DFT results

According to r²SCAN, silver diffusion via vacancies in MoP in P-6m2, hexagonal (on P's site, paired with a vacancy of P) has a Bader charge on Ag at the saddle point of -0.45 e, an Ag magnetic moment at the saddle point of 0 μB, a transition-state relaxation volume of 3.8 Å³, a closest Ag-Mo contact in the saddle-point configuration of 2.59 Å and a closest Ag-P contact in the saddle-point configuration of 3.12 Å.
At the r2SCAN on r2SCAN+rVV10 geometries level, a surface Ag atom (bonded to 9 Ag, and to O of the adsorbate; level with the adsorbate-free surface's top heavy atom) beside the adsorbed product of the step MoO2Cl2 → MoO2Cl* + Cl* on bare Ag(111) surface (coverage 0.87 per nm²) (remark: the product may have lower forms) shows an Ag Bader charge (ground state) of 0.08 e and an Ag Bader charge (core-hole state, incl. hole charge) of 0.51 e.
At the r²SCAN level, an added Ag atom in HfC in Fm-3m, cubic (having taken the site of one C, which it pushed off) shows a net Bader charge of silver of -0.77 e, an Ag magnetic moment of 0 μB, a defect relaxation volume of 26.8 Å³, a d_min(Ag-C) of 2.50 Å and a d_min(Ag-Hf) of 2.55 Å.
According to r²SCAN, Ag substituting for Ti in amorphous TiB2 (mean over sites) (remark: a learned potential made the glass) has a QB(Ag) of -0.06 e, a QTAIM atomic volume of Ag of 15.5 Å³, an atomic magnetic moment of Ag of 0 μB and a distance between Ag and the closest atom of 2.27 Å.
According to r²SCAN, interstitial Ag in amorphous Zr2Al2O7 (charge +1, mean over cells) (remark: a learned potential made the glass) has a Bader charge on the silver (Ag) atom at the migration transition state of 0.53 e, a total magnetization at the diffusion saddle point of 0.0 μB, a d_min(Ag–X), X = any atom, migration saddle point of 2.05 Å and an elastic strain energy of the glass network at the migration transition state of 2.12 eV.
According to r²SCAN, silver substituting for vanadium in VN in P-6m2, hexagonal has a net Bader charge of silver of 0.45 e, an Ag magnetic moment of 0 μB, a defect relaxation volume of 6.4 Å³, a d_min(Ag-N) of 2.23 Å and a d_min(Ag-V) of 2.61 Å.
According to r²SCAN, interstitial Ag in amorphous ZrSiO4 (charge +1, mean over cells' lowest sites) (remark: a learned potential made the glass) has a QB(Ag) of 0.72 e and a total magnetization of 0.0 μB.
At the r²SCAN level, an interstitial Ag in organosilicate glass (SiCOH) with CH2 making up a quarter of the inter-silicon bridges (charge +1, mean over cells' lowest sites) (remark: the glass is a bond-switching model) shows a QB(Ag) of 0.74 e and a total magnetization of 0.0 μB.
At the r²SCAN level, an interstitial Ag in organosilicate glass (SiCOH) with a methyl-to-Si ratio of 1 (charge +1, mean over cells) (remark: the glass is a bond-switching model) shows a Bader charge on the silver (Ag) atom at the migration transition state of 0.71 e, a total magnetization at the diffusion saddle point of 0.0 μB, a d_min(Ag–X), X = any atom, migration saddle point of 2.11 Å and an elastic strain energy of the glass network at the migration transition state of 0.47 eV.